DFT results

bare (100)-oriented germanium surface with asymmetric dimers in a primitive (2×2) pattern, surface Ge atom (bonded to 3 Ge, and to W of the adsorbate; 0.2 Å below the adsorbate-free surface's top heavy atom) beside reacted W(CO)6 (split into C5O5W (on Ge) and CO (on Ge)), 0.78 nm⁻² coverage | r²SCAN on r²SCAN+rVV10 geometries (remark: other products may be lower) | Bader charge of Ge (ground state): 0.04 e | Bader charge of Ge (with the core hole, counting its charge): -0.28 e
Ti2AlC (P63/mmc), Ge on Ti's site | DFT-r2SCAN | Bader charge of Ge: 0.27 e | magnetic moment of Ge: 0 μB | relaxation volume: -2.0 Å³ | shortest Ge-C distance: 2.17 Å
NbC (columbium carbide) (Fm3̄m), Ge-for-Nb substitution (Ge_{Nb}) | DFT-r2SCAN | Bader charge of Ge: 1.36 e | magnetic moment of Ge: 0 μB | relaxation volume: -0.4 Å³ | shortest Ge-C distance: 2.20 Å
Mo₂N (dimolybdenum nitride) (I4₁/amd), interstitial Ge (Geᵢ) diffusion | DFT-r2SCAN | Bader charge of Ge (in the lowest state): -0.59 e | magnetic moment of Ge (in the lowest state): 0 μB | relaxation volume (in the lowest state): 18.8 Å³ | shortest Ge-Mo distance (in the lowest state): 2.32 Å | shortest Ge-N distance (in the lowest state): 2.89 Å
argutite (germanium(IV) oxide), Ir-for-Ge substitution (Ir_{Ge}), charge -1, atom: Ge with 6 O at 1.84 to 1.93 Å, 2.9 Å from the defect | DFT-r2SCAN | Bader charge of Ge (ground state): 2.59 e | change in the Bader charge of Ge (from the perfect crystal): 0.01 e
clean p(2×2)-reconstructed Si₀.₅Ge₀.₅(100) surface with asymmetric dimers, surface Ge atom (bonded to 2 Si and Ge, and to Si of the adsorbate; 0.4 Å below the adsorbate-free surface's top heavy atom) beside reacted trisilylamine (split into SiH3 (on Ge) and H6NSi2 (on Si)), 0.82 nm⁻² coverage | r²SCAN on r²SCAN+rVV10 geometries (remark: one random arrangement of the alloy; other products may be lower) | Bader charge of Ge (ground state): -0.30 e | Bader charge of Ge (with the core hole, counting its charge): -0.95 e